Calculated properties

Within r2SCAN+rVV10, BN(11-20) surface (R3m, no. 160) is found to have a surface formation energy of 2.82 J m⁻².
Within r2SCAN+rVV10, the (101) surface of Cu2MgSnTe4 (I-42m) is found to have a surface formation energy of 0.53 J m⁻².
Within r2SCAN, the (20-21) surface of Ru3Be (P63/mmc) is found to have a surface formation energy of 2.46 J m⁻².
Within r2SCAN, L21 AlMnPd2(111) surface is found to have a surface formation energy of 1.64 J m⁻².
Nb2S3(0001) surface (P-31m, no. 162) was studied in PBEsol, where its surface formation energy equals 0.06 J m⁻².
SiC2N4(111) surface (P-4n2, no. 118) was studied in r2SCAN, where its surface formation energy equals 0.91 J m⁻².
Within r2SCAN, the (101) surface of Ti2Al5Ge (Cmmm) is found to have a surface formation energy of 1.46 J m⁻².
Al3Au4(110) surface (I4/mmm, no. 139) was studied in r2SCAN, where its surface formation energy equals 0.55 J m⁻².
Within r2SCAN+rVV10, Ni20Ta4Po3TeSe4(001) surface (Amm2, no. 38) (spin-restricted) is found to have a surface formation energy of 0.28 J m⁻².
orthorhombic SiS2(010) surface (Ibam, no. 72) was studied in r2SCAN, where its surface formation energy equals 0.03 J m⁻².
Within r2SCAN, Mo3Zr2C5(10-12) surface (P-6m2, no. 187) is found to have a surface formation energy of 2.61 J m⁻².
AlBa2SbS2(013) surface (Pnma, no. 62) was studied in r2SCAN, where its surface formation energy equals 0.56 J m⁻².